DFT results

* non-crystalline SiO$_2$ with 4.1 surface OH groups per square nanometer, reaction O-H* + MoCp2H2 → O-MoH(C5H5)2* + H2 (MoCp2H2 = bis(cyclopentadienyl)dihydridomolybdenum) at a full inhibitor layer of bis(dimethylamino)dimethylsilane (bound by SiMe2(NMe2)2 + H* → SiC4H12N* + C2H7N; 2.1 per nm²), 1.45 nm² cell, gas at 10 Pa: transition-state theory on optB88-vdW//r2SCAN+rVV10 (remark: not checked against measurements; a spectator ligand has slipped on or left its metal; an unconfirmed saddle; one patch of a glass that a learned potential made; the slab has a lower form; with estimated vibrations) Arrhenius E$_a$ of the reaction from the adsorbed state at 250 °C 2.92 eV, base-10 logarithm of the unimolecular rate constant from the adsorbed state in s⁻¹ at 250 °C -15.4, log10 of the back-reaction rate constant in s⁻¹ at 250 °C -7.7, lg of the reactive collision probability at the surface at 250 °C -23.0
* bare Ru(0001), reaction RuCp2 → C10H9Ru* + H* (by C-H scission; RuCp2 = bis(cyclopentadienyl)ruthenium) at a full inhibitor layer of ethanol (bound by EtOH → C2H5O* + ½ H2; 5.7 per nm²), less one molecule per cell,, 1.57 nm² cell: optB88-vdW//r2SCAN+rVV10 (remark: not checked against measurements; the inhibitors move aside, over an unknown barrier) adsorbed-product state energy with respect to the isolated reactants -0.13 eV
* bare NiSi(010), in the setting Pnma, whose b is the shortest axis, surface Ni atom (bonded to 4 Si, and to Mg of the adsorbate; level with the adsorbate-free surface's top heavy atom) beside intact adsorbed MgCp2, coverage 0.89 per nm²: r2SCAN+rVV10 (remark: the thin slab distorts; the surface is metastable, as it has a lower form; partly dissociated, with a bond stretched by over 18%; at best metastable, as a reacted form is lower) shortest Ni–Si bond 2.21 Å, longest Ni–Si bond length 2.35 Å, surface–adsorbate Ni–Mg bond length 2.85 Å
* InGaZnO$_4$ with an amorphous structure, O atom (bonded to 2 In and 1 Ga at 1.83 to 2.07 Å), defect-free, quenched sample 3: r2SCAN (remark: such values missed their lab check; a learned potential made the glass) NQCC C_Q for ¹⁷O 5.19 MHz, electric field gradient asymmetry parameter 0.28
* interface between bcc Mo(110) and C49-type HfSi$_2$(001), listed from the bottom up, matched at 12:3 surface cells, strained by up to 2.9%, each crystal's close-packed rows turned from the last one's by 17°: LAK + Landauer transport (remark: the same calculation in r2SCAN missed its lab check on sharp joins of pure metals; an idealized interface; may not be converged) RA product 3.12 fΩ m², mean probability of electron backscattering into the lower Mo for incidence from that side 81.4 %, mean R for electrons entering the interface from the upper HfSi$_2$ 51.6 %, Landauer conductance per unit cross-sectional area 0.2130 ×10¹⁵ S/m²
* Ti3AlC2 (space group P63/mmc), r2SCAN structure: HSE06 ρλ along the a axis at constant λ 14.9 ×10⁻¹⁶ Ω m², resistivity–mean free path product for transport along c, constant-λ approximation 65.2 ×10⁻¹⁶ Ω m², ρλ (constant λ, from direction-averaged σ) 20.1 ×10⁻¹⁶ Ω m²
* hexagonal La$_2$O$_3$, point defect $\mathrm{Sn_{La}}$, charge +1, on the O site with 4 La at 2.37 to 2.45 Å, atom: O with 4 La at 2.30 to 2.56 Å and 3 O at 2.84 to 2.87 Å, part of the defect: PBEsol ΔSCF on r2SCAN geometries (remark: such values missed their lab check) O 1s BE shift referenced to the mean over O sites in the pristine host 0.00 eV
* diamond cubic Si (space group Fd-3m), Cu on Si's site, in its lowest form at each charge: DD-r2SCAN (remark: the spin is unsure) acceptor ionization energy (-/0) 0.45 eV, shift per unit pressure of the (0/-1) defect level measured from the valence band edge, E$_T$ − E$_V$ -5 meV/GPa, pressure coefficient of E$_C$ − ε(0/-1) -12 meV/GPa; vs experimental value: Si (Fd-3m): defect level above the valence band 0.24 eV (for Cu, acceptor, lowest of three levels)